Simulation summary

formula  case  functional  remark  result
reaction of Ti(CH3)Cl3 with H2O2 to form Ti(OOH)Cl3 and CH4 in the gas phase  -  transition-state theory with Eckart tunneling on r²SCAN-D4//ωB97X-D3(BJ)  the same calculation in ωB97M-V missed its lab check on rates  log10 of the rate constant in cm³ molecule⁻¹ s⁻¹ (100 °C, high-pressure limit) -15.8; log10 of the rate constant in cm³ molecule⁻¹ s⁻¹ (200 °C, high-pressure limit) -15.7; log10 of the rate constant in cm³ molecule⁻¹ s⁻¹ (300 °C, high-pressure limit) -15.6; log10 of the rate constant in cm³ molecule⁻¹ s⁻¹ (400 °C, high-pressure limit) -15.4
gas-phase reaction MoO2(acac)2 + cyclo[NHSiH2NHSiH2] → MoO2(NHSiH2NHSiH2OC(CH3)(CHC(O)(CH3)))(acac)  second reactant: a molecular model of a silazane ring of two Si; surface modeled: silicon nitride; acac: acetylacetonate  transition-state theory with Eckart tunneling on PW6B95-D3(BJ)//ωB97X-D3(BJ) (ωB97X-V for some structures)  not checked against measurements; another of the model's groups binds in the highest saddle, which may lie too low; a structure keeps a stray imaginary mode; part of the path wasn't followed, so the barrier may be higher  log10 of the rate constant in cm³ molecule⁻¹ s⁻¹ (100 °C, high-pressure limit) -19.8; log10 of the rate constant in cm³ molecule⁻¹ s⁻¹ (200 °C, high-pressure limit) -19.1; log10 of the rate constant in cm³ molecule⁻¹ s⁻¹ (300 °C, high-pressure limit) -18.6; log10 of the rate constant in cm³ molecule⁻¹ s⁻¹ (400 °C, high-pressure limit) -18.3
the gas-phase ligand exchange MoBr4 + SiH2Cl2 → MoHBr3 + SiHBrCl2  -  transition-state theory with Eckart tunneling on ωB97M-V//ωB97X-D3(BJ)  not checked against measurements; part of the path wasn't followed, so the barrier may be higher  log10 of the rate constant in cm³ molecule⁻¹ s⁻¹ (100 °C, high-pressure limit) -27.9; log10 of the rate constant in cm³ molecule⁻¹ s⁻¹ (200 °C, high-pressure limit) -25.1; log10 of the rate constant in cm³ molecule⁻¹ s⁻¹ (300 °C, high-pressure limit) -23.3; log10 of the rate constant in cm³ molecule⁻¹ s⁻¹ (400 °C, high-pressure limit) -22.0
gas-phase oxidative addition of HF to W(CO)5 to form WHF(CO)5  -  transition-state theory with Eckart tunneling on PBE0-D3(BJ)//ωB97X-D3(BJ)  the same calculation in ωB97M-V missed its lab check on rates; may be far slower at low pressure  log10 of the rate constant in cm³ molecule⁻¹ s⁻¹ (100 °C, high-pressure limit) -21.1; log10 of the rate constant in cm³ molecule⁻¹ s⁻¹ (200 °C, high-pressure limit) -19.3; log10 of the rate constant in cm³ molecule⁻¹ s⁻¹ (300 °C, high-pressure limit) -18.1; log10 of the rate constant in cm³ molecule⁻¹ s⁻¹ (400 °C, high-pressure limit) -17.2
reaction of In(CH3)2(OH) with H2O to form In(CH3)(OH)2 and CH4 in the gas phase  -  transition-state theory with Eckart tunneling on CCSD(T)//ωB97X-D3(BJ)  the same calculation in ωB97M-V missed its lab check on rates; its basis overbinds saddles with such heavy atoms, so the barrier is probably too low  log10 of the rate constant in cm³ molecule⁻¹ s⁻¹ (100 °C, high-pressure limit) -21.6; log10 of the rate constant in cm³ molecule⁻¹ s⁻¹ (200 °C, high-pressure limit) -20.0; log10 of the rate constant in cm³ molecule⁻¹ s⁻¹ (300 °C, high-pressure limit) -18.9; log10 of the rate constant in cm³ molecule⁻¹ s⁻¹ (400 °C, high-pressure limit) -18.0
reaction of GeCl4 with CH3SH to form GeCl3SCH3 and HCl in the gas phase  -  transition-state theory with Eckart tunneling on ωB97M-V//ωB97X-D3(BJ)  this method missed its lab check on rates  log10 of the rate constant in cm³ molecule⁻¹ s⁻¹ (100 °C, high-pressure limit) -28.2; log10 of the rate constant in cm³ molecule⁻¹ s⁻¹ (200 °C, high-pressure limit) -25.2; log10 of the rate constant in cm³ molecule⁻¹ s⁻¹ (300 °C, high-pressure limit) -23.3; log10 of the rate constant in cm³ molecule⁻¹ s⁻¹ (400 °C, high-pressure limit) -21.8
gas-phase oxidative addition MoHCp(CO)2 + CH3CH2I → MoH(C2H5)CpI(CO)2  -  transition-state theory with Eckart tunneling on PBE0-D3(BJ)//ωB97X-D3(BJ)  the same calculation in ωB97M-V missed its lab check on rates; may be far slower at low pressure; backside and radical paths weren't searched  log10 of the rate constant in cm³ molecule⁻¹ s⁻¹ (100 °C, high-pressure limit) -18.4; log10 of the rate constant in cm³ molecule⁻¹ s⁻¹ (200 °C, high-pressure limit) -17.9; log10 of the rate constant in cm³ molecule⁻¹ s⁻¹ (300 °C, high-pressure limit) -17.4; log10 of the rate constant in cm³ molecule⁻¹ s⁻¹ (400 °C, high-pressure limit) -17.1
the gas-phase oxidative addition NbHCp2 + H2O → NbH2Cp2(OH)  -  transition-state theory with Eckart tunneling on r²SCAN-D4//ωB97X-D3(BJ)  the same calculation in ωB97M-V missed its lab check on rates; needs a change of spin, so may be far slower; may be far slower at low pressure  log10 of the rate constant in cm³ molecule⁻¹ s⁻¹ (100 °C, singlet path, high-pressure limit) -15.7; log10 of the rate constant in cm³ molecule⁻¹ s⁻¹ (200 °C, singlet path, high-pressure limit) -15.4; log10 of the rate constant in cm³ molecule⁻¹ s⁻¹ (300 °C, singlet path, high-pressure limit) -15.1; log10 of the rate constant in cm³ molecule⁻¹ s⁻¹ (400 °C, singlet path, high-pressure limit) -14.9
reaction of SiH2I2 with (CH3)3CNH2 to form SiH2INHC(CH3)3 and HI in the gas phase  -  transition-state theory with Eckart tunneling on ωB97M-V//ωB97X-D3(BJ)  this method missed its lab check on rates  log10 of the rate constant in cm³ molecule⁻¹ s⁻¹ (100 °C, high-pressure limit) -15.6; log10 of the rate constant in cm³ molecule⁻¹ s⁻¹ (200 °C, high-pressure limit) -15.6; log10 of the rate constant in cm³ molecule⁻¹ s⁻¹ (300 °C, high-pressure limit) -15.6; log10 of the rate constant in cm³ molecule⁻¹ s⁻¹ (400 °C, high-pressure limit) -15.5
reaction of MoOCl3 with HCOOH to form MoO(HCOO)Cl2 and HCl in the gas phase  -  transition-state theory with Eckart tunneling on PBE0-D3(BJ)//ωB97X-D3(BJ)  the same calculation in ωB97M-V missed its lab check on rates; overstated, as the saddle lies below the reactants  log10 of the rate constant in cm³ molecule⁻¹ s⁻¹ (100 °C, high-pressure limit) -15.1; log10 of the rate constant in cm³ molecule⁻¹ s⁻¹ (200 °C, high-pressure limit) -15.2; log10 of the rate constant in cm³ molecule⁻¹ s⁻¹ (300 °C, high-pressure limit) -15.1; log10 of the rate constant in cm³ molecule⁻¹ s⁻¹ (400 °C, high-pressure limit) -15.1
SnCl4 + BBr3 → SnBrCl3 + BBr2Cl (gas-phase ligand exchange)  -  transition-state theory with Eckart tunneling on PBE0-D3(BJ)//ωB97X-D3(BJ)  not checked against measurements; part of the path wasn't followed, so the barrier may be higher  log10 of the rate constant in cm³ molecule⁻¹ s⁻¹ (100 °C, high-pressure limit) -20.6; log10 of the rate constant in cm³ molecule⁻¹ s⁻¹ (200 °C, high-pressure limit) -19.4; log10 of the rate constant in cm³ molecule⁻¹ s⁻¹ (300 °C, high-pressure limit) -18.6; log10 of the rate constant in cm³ molecule⁻¹ s⁻¹ (400 °C, high-pressure limit) -18.0
the gas-phase oxidative addition Rh(hfac)(CO) + CH4 → RhH(hfac)(CH3)(CO)  hfac: hexafluoroacetylacetonate  transition-state theory with Eckart tunneling on PBE0-D3(BJ)//ωB97X-D3(BJ)  the same calculation in ωB97M-V missed its lab check on rates; overstated, as the saddle lies below the reactants; may be far slower at low pressure  log10 of the rate constant in cm³ molecule⁻¹ s⁻¹ (100 °C, high-pressure limit) -9.4; log10 of the rate constant in cm³ molecule⁻¹ s⁻¹ (200 °C, high-pressure limit) -9.9; log10 of the rate constant in cm³ molecule⁻¹ s⁻¹ (300 °C, high-pressure limit) -10.3; log10 of the rate constant in cm³ molecule⁻¹ s⁻¹ (400 °C, high-pressure limit) -10.7
gas-phase protonolysis CpIr(cod) + HCOOH → Ir(HCOO)(cod) + CpH  cod: 1,5-cyclooctadiene  transition-state theory with Eckart tunneling on ωB97M-V//ωB97X-D3(BJ)  this method missed its lab check on rates; part of the path wasn't followed, so the barrier may be higher  log10 of the rate constant in cm³ molecule⁻¹ s⁻¹ (100 °C, high-pressure limit) -30.5; log10 of the rate constant in cm³ molecule⁻¹ s⁻¹ (200 °C, high-pressure limit) -27.3; log10 of the rate constant in cm³ molecule⁻¹ s⁻¹ (300 °C, high-pressure limit) -25.2; log10 of the rate constant in cm³ molecule⁻¹ s⁻¹ (400 °C, high-pressure limit) -23.7
reaction of BBr3 with CH3C(O)OH to form BBr2OC(CH3)(O) and HBr in the gas phase  -  transition-state theory with Eckart tunneling on CCSD(T)//ωB97X-D3(BJ)  the same calculation in ωB97M-V missed its lab check on rates; overstated, as the saddle lies below the reactants; its basis overbinds saddles with such heavy atoms, so the barrier is probably too low  log10 of the rate constant in cm³ molecule⁻¹ s⁻¹ (100 °C, high-pressure limit) -12.5; log10 of the rate constant in cm³ molecule⁻¹ s⁻¹ (200 °C, high-pressure limit) -13.0; log10 of the rate constant in cm³ molecule⁻¹ s⁻¹ (300 °C, high-pressure limit) -13.3; log10 of the rate constant in cm³ molecule⁻¹ s⁻¹ (400 °C, high-pressure limit) -13.5
gas-phase protolysis SiH(N(CH3)2)3 + CH3OH → SiH(N(CH3)2)2(OCH3) + HN(CH3)2  -  transition-state theory with Eckart tunneling on PBE0-D3(BJ)//ωB97X-D3(BJ)  the same calculation in ωB97M-V missed its lab check on rates  log10 of the rate constant in cm³ molecule⁻¹ s⁻¹ (100 °C, high-pressure limit) -23.1; log10 of the rate constant in cm³ molecule⁻¹ s⁻¹ (200 °C, high-pressure limit) -21.5; log10 of the rate constant in cm³ molecule⁻¹ s⁻¹ (300 °C, high-pressure limit) -20.3; log10 of the rate constant in cm³ molecule⁻¹ s⁻¹ (400 °C, high-pressure limit) -19.5
MoO2I2 + SiCl4 → MoO2ClI + SiCl3I (gas-phase ligand exchange)  -  transition-state theory with Eckart tunneling on ωB97M-V//ωB97X-D3(BJ)  not checked against measurements  log10 of the rate constant in cm³ molecule⁻¹ s⁻¹ (100 °C, high-pressure limit) -33.7; log10 of the rate constant in cm³ molecule⁻¹ s⁻¹ (200 °C, high-pressure limit) -29.7; log10 of the rate constant in cm³ molecule⁻¹ s⁻¹ (300 °C, high-pressure limit) -27.2; log10 of the rate constant in cm³ molecule⁻¹ s⁻¹ (400 °C, high-pressure limit) -25.3
reaction of Zr(OH)3Cl with H2O to form Zr(OH)4 and HCl in the gas phase  -  transition-state theory with Eckart tunneling on ωB97M-V//ωB97X-D3(BJ)  this method missed its lab check on rates  log10 of the rate constant in cm³ molecule⁻¹ s⁻¹ (100 °C, high-pressure limit) -16.6; log10 of the rate constant in cm³ molecule⁻¹ s⁻¹ (200 °C, high-pressure limit) -15.9; log10 of the rate constant in cm³ molecule⁻¹ s⁻¹ (300 °C, high-pressure limit) -15.4; log10 of the rate constant in cm³ molecule⁻¹ s⁻¹ (400 °C, high-pressure limit) -15.0
reaction of MoH3Cl with H2 to form MoH4 and HCl in the gas phase  -  transition-state theory with Eckart tunneling on r²SCAN-D4//ωB97X-D3(BJ)  the same calculation in ωB97M-V missed its lab check on rates  log10 of the rate constant in cm³ molecule⁻¹ s⁻¹ (100 °C, high-pressure limit) -30.8; log10 of the rate constant in cm³ molecule⁻¹ s⁻¹ (200 °C, high-pressure limit) -26.4; log10 of the rate constant in cm³ molecule⁻¹ s⁻¹ (300 °C, high-pressure limit) -23.5; log10 of the rate constant in cm³ molecule⁻¹ s⁻¹ (400 °C, high-pressure limit) -21.5
gas-phase reaction Ru(C2H5)Cp(CO)2 + Si(NH2)(OSiH3)3 → Ru(NHSi(OSiH3)3)Cp(CO)2 + C2H6  second reactant: a molecular model of an amino group on oxide; surface modeled: silicon oxynitride  transition-state theory with Eckart tunneling on PW6B95-D3(BJ)//ωB97X-D3(BJ)  not checked against measurements  log10 of the rate constant in cm³ molecule⁻¹ s⁻¹ (100 °C, high-pressure limit) -45.4; log10 of the rate constant in cm³ molecule⁻¹ s⁻¹ (200 °C, high-pressure limit) -39.5; log10 of the rate constant in cm³ molecule⁻¹ s⁻¹ (300 °C, high-pressure limit) -35.6; log10 of the rate constant in cm³ molecule⁻¹ s⁻¹ (400 °C, high-pressure limit) -32.9
silylation channel of the gas-phase NbI5 + SiHCl3 reaction leading to Nb(SiCl3)I4 + HI  -  transition-state theory with Eckart tunneling on PBE0-D3(BJ)//ωB97X-D3(BJ)  not checked against measurements  log10 of the rate constant in cm³ molecule⁻¹ s⁻¹ (100 °C, high-pressure limit) -28.1; log10 of the rate constant in cm³ molecule⁻¹ s⁻¹ (200 °C, high-pressure limit) -25.6; log10 of the rate constant in cm³ molecule⁻¹ s⁻¹ (300 °C, high-pressure limit) -24.0; log10 of the rate constant in cm³ molecule⁻¹ s⁻¹ (400 °C, high-pressure limit) -22.8
Al(CH3)3 + CF3 → Al(CH2)(CH3)2 + CHF3 (abstraction, gas phase)  -  transition-state theory with Eckart tunneling on CCSD(T)//ωB97X-D3(BJ)  this method's rates of abstraction were about tenfold off measurements  log10 of the rate constant in cm³ molecule⁻¹ s⁻¹ (100 °C, high-pressure limit) -18.2; log10 of the rate constant in cm³ molecule⁻¹ s⁻¹ (200 °C, high-pressure limit) -17.5; log10 of the rate constant in cm³ molecule⁻¹ s⁻¹ (300 °C, high-pressure limit) -16.9; log10 of the rate constant in cm³ molecule⁻¹ s⁻¹ (400 °C, high-pressure limit) -16.5
NbI5 + SiH(CH3)3 → NbHI4 + SiI(CH3)3 (gas-phase ligand exchange)  -  transition-state theory with Eckart tunneling on PBE0-D3(BJ)//ωB97X-D3(BJ)  not checked against measurements  log10 of the rate constant in cm³ molecule⁻¹ s⁻¹ (100 °C, high-pressure limit) -19.2; log10 of the rate constant in cm³ molecule⁻¹ s⁻¹ (200 °C, high-pressure limit) -18.5; log10 of the rate constant in cm³ molecule⁻¹ s⁻¹ (300 °C, high-pressure limit) -18.0; log10 of the rate constant in cm³ molecule⁻¹ s⁻¹ (400 °C, high-pressure limit) -17.6
gas-phase reaction CH3C(O)OH + SiCl(OSiH3)3 → HCl + Si(OSiH3)3(OC(O)(CH3))  second reactant: a molecular model of a chloride; surface modeled: silica  transition-state theory with Eckart tunneling on PBE0-D3(BJ)//ωB97X-D3(BJ)  not checked against measurements  log10 of the rate constant in cm³ molecule⁻¹ s⁻¹ (100 °C, high-pressure limit) -25.9; log10 of the rate constant in cm³ molecule⁻¹ s⁻¹ (200 °C, high-pressure limit) -23.8; log10 of the rate constant in cm³ molecule⁻¹ s⁻¹ (300 °C, high-pressure limit) -22.4; log10 of the rate constant in cm³ molecule⁻¹ s⁻¹ (400 °C, high-pressure limit) -21.4
the gas-phase protolysis TaHI4 + H2 → TaH2I3 + HI  -  transition-state theory with Eckart tunneling on ωB97M-V//ωB97X-D3(BJ)  this method missed its lab check on rates  log10 of the rate constant in cm³ molecule⁻¹ s⁻¹ (100 °C, high-pressure limit) -28.3; log10 of the rate constant in cm³ molecule⁻¹ s⁻¹ (200 °C, high-pressure limit) -24.7; log10 of the rate constant in cm³ molecule⁻¹ s⁻¹ (300 °C, high-pressure limit) -22.4; log10 of the rate constant in cm³ molecule⁻¹ s⁻¹ (400 °C, high-pressure limit) -20.7
reaction of SiCl4 with CH3CH2OH to form SiCl3OCH2CH3 and HCl in the gas phase  -  transition-state theory with Eckart tunneling on PW6B95-D3(BJ)//ωB97X-D3(BJ)  the same calculation in ωB97M-V missed its lab check on rates; part of the path wasn't followed, so the barrier may be higher  log10 of the rate constant in cm³ molecule⁻¹ s⁻¹ (100 °C, high-pressure limit) -23.3; log10 of the rate constant in cm³ molecule⁻¹ s⁻¹ (200 °C, high-pressure limit) -21.5; log10 of the rate constant in cm³ molecule⁻¹ s⁻¹ (300 °C, high-pressure limit) -20.3; log10 of the rate constant in cm³ molecule⁻¹ s⁻¹ (400 °C, high-pressure limit) -19.4
gas-phase oxidative addition WCp2 + CH4 → WH(CH3)Cp2  -  transition-state theory with Eckart tunneling on r²SCAN-D4//ωB97X-D3(BJ)  the same calculation in ωB97M-V missed its lab check on rates; needs a change of spin, so may be far slower; may be far slower at low pressure; a path in another spin may be far faster; strong spin-orbit coupling is left out  log10 of the rate constant in cm³ molecule⁻¹ s⁻¹ (100 °C, triplet path, high-pressure limit) -34.0; log10 of the rate constant in cm³ molecule⁻¹ s⁻¹ (200 °C, triplet path, high-pressure limit) -29.3; log10 of the rate constant in cm³ molecule⁻¹ s⁻¹ (300 °C, triplet path, high-pressure limit) -26.2; log10 of the rate constant in cm³ molecule⁻¹ s⁻¹ (400 °C, triplet path, high-pressure limit) -24.0
PtCl2(CO)2 + In(CH3)3 → Pt(CH3)Cl(CO)2 + In(CH3)2Cl (gas-phase ligand exchange)  -  transition-state theory with Eckart tunneling on r²SCAN-D4//ωB97X-D3(BJ)  not checked against measurements  log10 of the rate constant in cm³ molecule⁻¹ s⁻¹ (100 °C, high-pressure limit) -19.2; log10 of the rate constant in cm³ molecule⁻¹ s⁻¹ (200 °C, high-pressure limit) -18.5; log10 of the rate constant in cm³ molecule⁻¹ s⁻¹ (300 °C, high-pressure limit) -18.0; log10 of the rate constant in cm³ molecule⁻¹ s⁻¹ (400 °C, high-pressure limit) -17.7
reaction of SiCl(CH3)2(OCH3) with CH3OH to form SiCl(CH3)(OCH3)2 and CH4 in the gas phase  -  transition-state theory with Eckart tunneling on CCSD(T)//ωB97X-D3(BJ)  the same calculation in ωB97M-V missed its lab check on rates  log10 of the rate constant in cm³ molecule⁻¹ s⁻¹ (100 °C, high-pressure limit) -37.7; log10 of the rate constant in cm³ molecule⁻¹ s⁻¹ (200 °C, high-pressure limit) -33.0; log10 of the rate constant in cm³ molecule⁻¹ s⁻¹ (300 °C, high-pressure limit) -29.9; log10 of the rate constant in cm³ molecule⁻¹ s⁻¹ (400 °C, high-pressure limit) -27.7
the gas-phase oxidative addition Ru(CH2CHCH2)2 + SiH2Cl2 → Ru(CH2CHCH2)2(SiH2Cl)Cl  -  transition-state theory with Eckart tunneling on PBE0-D3(BJ)//ωB97X-D3(BJ)  the same calculation in ωB97M-V missed its lab check on rates; overstated, as the saddle lies below the reactants; may be far slower at low pressure  log10 of the rate constant in cm³ molecule⁻¹ s⁻¹ (100 °C, high-pressure limit) -9.6; log10 of the rate constant in cm³ molecule⁻¹ s⁻¹ (200 °C, high-pressure limit) -10.4; log10 of the rate constant in cm³ molecule⁻¹ s⁻¹ (300 °C, high-pressure limit) -11.3; log10 of the rate constant in cm³ molecule⁻¹ s⁻¹ (400 °C, high-pressure limit) -11.9
gas-phase protolysis TaH3Cp2 + N2H4 → TaH2(NH2NH)Cp2 + H2  -  transition-state theory with Eckart tunneling on r²SCAN-D4//ωB97X-D3(BJ)  the same calculation in ωB97M-V missed its lab check on rates; part of the path wasn't followed, so the barrier may be higher  log10 of the rate constant in cm³ molecule⁻¹ s⁻¹ (100 °C, high-pressure limit) -40.6; log10 of the rate constant in cm³ molecule⁻¹ s⁻¹ (200 °C, high-pressure limit) -35.0; log10 of the rate constant in cm³ molecule⁻¹ s⁻¹ (300 °C, high-pressure limit) -31.3; log10 of the rate constant in cm³ molecule⁻¹ s⁻¹ (400 °C, high-pressure limit) -28.7
MoBr4 + SiCl3 → MoBr3 + SiBrCl3 (abstraction, gas phase)  -  transition-state theory with Eckart tunneling on r²SCAN-D4//ωB97X-D3(BJ)  not checked against measurements; overstated, as the saddle lies below the reactants  log10 of the rate constant in cm³ molecule⁻¹ s⁻¹ (100 °C, high-pressure limit) -16.0; log10 of the rate constant in cm³ molecule⁻¹ s⁻¹ (200 °C, high-pressure limit) -15.9; log10 of the rate constant in cm³ molecule⁻¹ s⁻¹ (300 °C, high-pressure limit) -15.8; log10 of the rate constant in cm³ molecule⁻¹ s⁻¹ (400 °C, high-pressure limit) -15.7
SiH2I2 + SiF4 → SiHFI2 + SiHF3 (gas-phase ligand exchange)  -  transition-state theory with Eckart tunneling on PW6B95-D3(BJ)//ωB97X-D3(BJ)  not checked against measurements  log10 of the rate constant in cm³ molecule⁻¹ s⁻¹ (100 °C, high-pressure limit) -37.6; log10 of the rate constant in cm³ molecule⁻¹ s⁻¹ (200 °C, high-pressure limit) -32.7; log10 of the rate constant in cm³ molecule⁻¹ s⁻¹ (300 °C, high-pressure limit) -29.5; log10 of the rate constant in cm³ molecule⁻¹ s⁻¹ (400 °C, high-pressure limit) -27.2